Computed values

crystal, symmetry, system, theory, remark, result
monoclinic HfPN3, C2/c, -, DFT (r2SCAN), without LO-TO splitting, top optical phonon 1108 cm-1
monoclinic Y(CN2)F, P2_1/m, calculated at 600 K, DFT (r2SCAN), -, frequency below which heat is carried (50%) 81 cm-1; frequency below which heat is carried (90%) 227 cm-1
SrLaAgS3, Pnma, -, r2SCAN+rVV10, -, "rms displacement at 298 K (La, a) 0.084 Å; rms displacement at 298 K (La, b) 0.080 Å; rms displacement at 298 K (La, c) 0.107 Å; rms displacement at 298 K (S, a) 0.102 Å; rms displacement at 298 K (S, b) 0.097 Å; rms displacement at 298 K (S, c) 0.100 Å"
triclinic Co(N2H5)2(SO4)2, P-1, -, r2SCAN+U+rVV10 and HSE06, -, strongest infrared line 3165 cm-1; strongest infrared line's intensity 2526 km/mol; total infrared intensity 17186 km/mol; highest polar longitudinal frequency 3462 cm-1